Computed values

r²SCAN+rVV10 run on amorphous Si3N4 surface with 4.3 F atoms and 4.3 NH groups per nm², bis(ethylcyclopentadienyl)ruthenium adsorbed, 1.16 nm² supercell (remark: crowded by its periodic images; one patch of a glass that a learned potential made; the slab has a lower form) finished: shortest distance from the molecule's H to the surface's F = 2.35 Å, net Bader charge of the adsorbed molecule = 0.03 e
r²SCAN+rVV10 run on amorphous HfO2 bearing 6.7 fluorine atoms per square nanometer, bis(ethylcyclopentadienyl)ruthenium adsorbed on a full inhibitor layer of aniline (bound by aniline → aniline*; 3.3 per nm²), less one molecule per cell,, 1.19 nm² supercell (remark: one patch of a glass that a learned potential made; the slab has a lower form) finished: shortest distance from the molecule's H to the surface's F = 2.20 Å, height of the precursor's Ru above the undisturbed layer's top heavy atom = 0.1 Å, net Bader charge of the adsorbed molecule = 0.03 e